* cubic RuTi (Pm-3m), vacancy-assisted tin migration, substitutional on the Ti site, paired with V_Ti: PBEsol on r2SCAN geometries (remark: the same calculation in r2SCAN missed its lab check; an upper bound) activation energy for diffusion with a frozen-in vacancy concentration 2.63 eV
* clean GaN(10-10), ordered monolayer of the phosphonic acid C11H26NO3P (R-PO(OH)2 → RPO3H* + H*, R = 11-aminoundecyl, H* on a surface anion), areal density 3.04 nm⁻², 1-molecule supercell: BEEF-vdW on rev-vdW-DF2 geometries (remark: not checked against measurements; protons moved, so the layer isn't quite the equation's product) reaction energy per molecule relative to the uncoated surface and gas-phase molecules (negative = favorable) -5.51 eV
* amorphous ternary oxide containing gallium and zinc in a mole ratio of 1 to 5, Zn atom (bonded to 4 O at 1.87 to 2.08 Å), defect-free quenched configuration #4: r2SCAN with semicore states (remark: such values missed their lab check; a learned potential made the glass) nuclear quadrupole coupling constant C_Q of ⁶⁷Zn -28.0 MHz
* α-cristobalite SiO2(101) with 4.9 single silanols per nm², reaction Sn-O-H* + ZrCl4 → Sn-O-ZrCl3* + HCl (next cycle's ligand exchange; following O-H* + SnCl4 → O-SnCl3* + HCl and then O-SnCl3* + H2O → O-SnCl2(OH)* + HCl and then O-SnCl2(OH)* + H2O → O-SnCl(OH)2* + HCl and then O-SnCl(OH)2* + H2O → O-Sn(OH)3* + HCl; the grafted Sn is bonded to one O and one OH of the surface), 1.63 nm² cell: HSE06-D3(BJ)//r2SCAN+rVV10 with a ωB97M-V cluster correction (remark: not checked against measurements; the starting surface has a lower form) ΔE from infinitely separated reactants to infinitely separated products -0.57 eV, reaction energy from isolated reactants to adsorbed products (before desorption) -1.01 eV, energy cost of releasing the product molecule from the surface into the gas phase 0.44 eV
* amorphous ternary oxide containing gallium and zinc in a mole ratio of 1 to 2, O atom (bonded to 2 Ga and 2 Zn; 3.63 Å from the defect) at an O vacancy holding one H (charge -1; as H on metal; the missing O was bonded to 1 Ga and 2 Zn; nearest metals Zn at 1.5 Å, Ga at 1.6 Å, Zn at 1.9 Å, Ga at 3.2 Å and Zn at 3.2 Å): LAK on r2SCAN geometries (remark: such values missed their lab check; a learned potential made the glass; metals trap two of the electrons, and in HSE06 such forms are almost never as stable as charge +1; the sign means little, as η is near 1) ¹⁷O NMR quadrupolar coupling parameter C_Q -1.71 MHz
* gaseous CrO, name: chromium monoxide: ωB97M-V//ωB97X-D3(BJ) (remark: a ground state's spin is unsure) adiabatic EA 1.17 eV
* amorphous In-Ga oxide (In:Ga = 1:2), metal with a share of the trapped electrons at an O vacancy (charge 0): DFT (r2SCAN) (remark: such values missed their lab check; a learned potential made the glass; some sites may ionize in a larger cell; some sites include a lasting rearrangement of the glass) ⁷¹Ga QCC magnitude (C_Q), avg. of 38 sites where the metal is Ga 20.5 MHz, minimum magnitude of C_Q(⁷¹Ga) over 38 such Ga sites 6.5 MHz, largest magnitude of the ⁷¹Ga quadrupole coupling constant C_Q over 38 sites where the metal is Ga 34.8 MHz, ⁷¹Ga NMR C_Q magnitude spread (1σ, 38 sites where that atom is Ga) 7.3 MHz, site-averaged size of the nuclear quadrupole coupling constant C_Q of ⁷¹Ga over 32 sites with 3 O neighbors 21.5 MHz, site-averaged size of the nuclear quadrupole coupling constant C_Q of ⁷¹Ga over 6 sites with 4 O neighbors 14.7 MHz
* wurtzite BeO (P63mc), B on Be's site, net spin 1 μB at charge 0 and 0 μB at charge -1: hybrid DFT (HSE06) (remark: one charge is never the lowest (negative U); such barriers missed their lab check, and real ones can be far lower) classical e⁻ capture barrier (CCD curve crossing, q_initial = 0) 0.02 eV, Marcus barrier height for electron trapping at the defect with charge 0 0.01 eV, ΔEb for h⁺ capture (Marcus), initial charge state -1 1.78 eV
* subsurface interstitial N under the Al/Ni-terminated NiAl(110) surface, the most weakly bound atom of an adsorbed layer of 10.0 N atoms/nm² (7 per cell), with the others left on the surface, most stable site 2.15 to 4.3 Å deep: BEEF-vdW on rescaled rev-vdW-DF2 geometries (remark: the same calculation in rev-vdW-DF2 missed its lab check on pure metals; the layer reconstructs the surface, and other reconstructions may be lower; reference state: metastable, as a structure with a displaced host atom lies over 1 eV lower) energy referenced to nitrogen adsorbed on the surface 1.19 eV
* cubic Si (Fd-3m), cadmium replacing silicon at the Frank partial dislocation bordering an inserted extra plane, Burgers vector 1/3⟨111⟩, line along ⟨110⟩, fault plane (111), core structure: 5/7 ring, with every atom fourfold, one defect per 15.4 Å of line: DFT (r2SCAN) (remark: not checked against measurements) (+1/0) transition level above the bulk valence band maximum for the defect in bulk material 0.07 eV, (0/-1) transition level above the bulk valence band maximum for the defect in bulk material 0.30 eV, (-1/-2) transition level above the bulk valence band maximum for the defect in bulk material 0.63 eV
* initially bare W(110), after adsorbing 1.2 S per nm², reaction H2S(g) → S(surface) + H2(g), 0.85 nm² cell: RPBE//r2SCAN+rVV10 (remark: r2SCAN+rVV10 missed its lab check) cumulative average reaction energy up to this coverage, starting from zero -2.58 eV
* individual Nb atom on the (100) surface of Pt: transition-state theory on r2SCAN+rVV10 (remark: this method missed its lab check on barriers; the adatom is metastable, as it's lower once it enters or rearranges the surface; the prefactor is assumed, and may be tenfold off) site-exchange rate per path with a top-layer atom, 25 °C 6.2e+07 s⁻¹, site-exchange rate per path with a top-layer atom, 100 °C 5.5e+08 s⁻¹, site-exchange rate per path with a top-layer atom, 250 °C 6.7e+09 s⁻¹, site-exchange rate per path with a top-layer atom, 400 °C 2.7e+10 s⁻¹
* Al_6 cluster on TiN(111) with F at 100% of the next-layer N sites, minimum-energy configuration found, non-reacted with the surface: r2SCAN+rVV10 (remark: this method missed its lab check; the intact adatom is only metastable; rests on an intact structure that is metastable against reacting with the surface; an idealized termination) per-atom dissociation energy of the supported cluster into isolated adatoms 1.08 eV
* 4H-SiC (P63mc), Mg on Si's site next to Ti on Si's site, 4H polytype, charge -1, spin 1/2, on the quasi-cubic site of Si and the quasi-cubic site of Si, about C1 symmetry, nucleus: C with 3 Si at 1.81 to 1.82 Å and 1 Mg at 2.07 Å, 3.47 Å from the atom with the most spin: hybrid DFT (HSE06) ¹³C hyperfine A-tensor eigenvalue closest to zero 0.03 MHz, intermediate-magnitude principal value of the ¹³C hyperfine tensor 0.06 MHz, largest-magnitude principal value of the ¹³C hyperfine tensor 10.9 MHz, core contribution to A_iso(¹³C) -3.78 MHz
* the aqueous cleavage of the Si-Ge bond of Si(GeH3)(OH)2-GeH3 (a cluster model of SiGe) by OH⁻, 2 further explicit waters, etchant at 1 mol/L, associative path: LC-ωPBE-D3(BJ)/SMD//B3LYP-D4 (remark: this method missed its lab check; in ωB97M-V/SMD it lies below a neighboring minimum, so is no barrier from that side) Gibbs energy at 25 °C of the second transition state, where the silicon–germanium bond breaks, referenced to infinitely separated reactants 7.2 kJ mol⁻¹
* interstitial H in amorphous In-Ti-O with an In/Ti atomic ratio of 5/1, 155-atom model no. 2: r2SCAN + transition-state theory (remark: a learned potential made the glass; the activation energy is too high, to judge by measurements on In-Ga-Zn oxides) activation energy for defect diffusion (charge +1, 100–400 °C) 1.44 eV, log10 of the frequency factor D0 for diffusion in cm²/s, charge +1, 100–400 °C -0.1
* one Sb adatom at the triangular-microfaceted B step of the Pd(111) surface: DFT (PBEsol) (remark: the program warned about an electronic state) distance to the nearest Pd atom at the step's foot 2.58 Å, Bader atomic charge at the step foot 0.61 e, magnitude of the Hirshfeld spin moment at the step's foot 0.00 Bohr magnetons
* NaCl (Fm-3m), in tension along [100], other stresses relaxed: DFT (r2SCAN) (remark: past the first instability in r2SCAN) length of the most stretched Na–Cl bond at 10.6% tensile strain 3.096 Å, length of the most stretched Na–Cl bond at 11.2% tensile strain 3.113 Å, length of the most stretched Na–Cl bond at 11.9% tensile strain 3.131 Å, length of the most stretched Na–Cl bond at 12.5% tensile strain 3.148 Å, length of the most stretched Na–Cl bond at 13.1% tensile strain 3.166 Å, length of the most stretched Na–Cl bond at 13.8% tensile strain 3.183 Å
* SiH2I adsorbed on Si-terminated NbSi2(10-12) precovered with 5.2 I per nm², 1.53 nm² cell: r2SCAN+rVV10//rev-vdW-DF2 (remark: the same calculation in rev-vdW-DF2 missed its lab check on clean surfaces; the surface itself rearranges; an adsorbed state may be short-lived; a bond is so stretched that an adsorbate may be little more than its pieces; the clean surface was searched harder than the layer) coverage-induced change in adsorption energy from the clean surface (positive if weaker) 0.60 eV
* 2H-stacked MoTe2 (P63/mmc) in which tantalum substitutes for 2% of the molybdenum atoms (impurity density 2.6×10²⁰ cm⁻³), ordered uncharged dopants in a bulk layered crystal, r2SCAN+rVV10-optimized lattice of the undoped material, spin-orbit effects ignored: TASK on r2SCAN+rVV10 geometries (remark: the same calculation in HSE06 missed its lab check) optical (conductivity) effective mass of holes in the c direction (undoped host, RBA, same carrier density) 1.67 m_0, optical effective mass perpendicular to the c axis of the undoped host in the rigid-band approximation at the same hole concentration 0.932 m_0
* amorphous mixed oxide of indium, gallium and zinc in the atomic proportions 1:3:6, Zn atom (bonded to 4 O; to 5 O without the defect; 2.76 Å from the defect) at an O vacancy (charge +2; the missing O was bonded to 1 Ga and 3 Zn; nearest metals Zn at 2.0 Å, Zn at 2.0 Å, Ga at 2.2 Å, Zn at 2.8 Å and Ga at 3.0 Å): HSE06 on r2SCAN geometries (remark: such values missed their lab check; a learned potential made the glass; includes a lasting rearrangement of the glass) nuclear quadrupole coupling constant C_Q of ⁶⁷Zn 21.8 MHz
* rock-salt phase of Al0.67Sc0.33N containing 2.08 at.% Zn (cation basis) and 2.08 at.% O (anion basis), 0 GPa, Al31Sc16ZnN47O quasirandom supercell, single configuration: r2SCAN+rVV10 volume per cation 18.76 Å3
* Cu on Si's site near the interface of pseudomorphic Si0.75Ge0.25 on Si(001), 2.0 Å on the Si side of interface 1, site bonded to 4 Si atoms: TASK (remark: one site in one model) E(0/-1) − EV, with EV of Si0.75Ge0.25 0.07 eV, E(-1/-2) − EV, with EV of Si0.75Ge0.25 0.60 eV
* SnSSe-on-HfSe2 bilayer, AbC CbA stacked, with the SnSSe layer ordered S-Sn-Se upward, stacking listed bottom to top, anions in uppercase, layers strained to a common in-plane lattice constant: optB86b-vdW (remark: not checked against measurements; rough, as the gap is nearly or fully closed) electrostatic potential jump from the vacuum below to the vacuum above 336.2 mV